Hf$_{4}$TeS$_{3}$O$_{20}$ (#6)
functional: DFT-PBE
S–neighbour distance averaged over the 4 closest atoms: 1.483 angstrom
Te–neighbour distance averaged over the 4 closest atoms: 1.814 angstrom

Zn₂Cd₄SeSTe₄ (C2, #5)
functional: DFT (LDA)
S–neighbour distance averaged over the 4 closest atoms: 2.453 angstrom
Se–neighbour distance averaged over the 4 closest atoms: 2.566 angstrom

ordered Hg$_{0.125}$Zn$_{0.875}$S (#6)
functional: DFT-PBE
S–neighbour distance averaged over the 4 closest atoms: 2.390 angstrom

GeSc$_{2}$Se$_{3}$S (#44)
functional: DFT-PBE
S–neighbour distance averaged over the 4 closest atoms: 2.681 angstrom

YCd$_{4}$SbS$_{3}$O (#47)
functional: DFT-PBE
S–neighbour distance averaged over the 4 closest atoms: 2.649 angstrom

Hg₂Cd₁₀SeSTe₁₀ (P1, #1)
functional: DFT-PBEsol
S–neighbour distance averaged over the 4 closest atoms: 2.583 angstrom

Ag2Ga2Se3S (C2)
functional: DFT-PBEsol
S–neighbour distance averaged over the 4 closest atoms: 2.397 angstrom
Se–neighbour distance averaged over the 4 closest atoms: 2.527 angstrom

CdZn$_{5}$Te$_{2}$SSe$_{3}$ (#8)
functional: DFT (LDA)
S–neighbour distance averaged over the 4 closest atoms: 2.357 angstrom
Te–neighbour distance averaged over the 4 closest atoms: 2.580 angstrom